Task: estimate the DFT-HSE06 result for Hf4N2O5 (I4cm).
Answer: hole mass (harmonic mean over directions) 1.625 m_e